DFT results

- Sn6SiC in P3m1: PBEsol volume 27.8 Å³/atom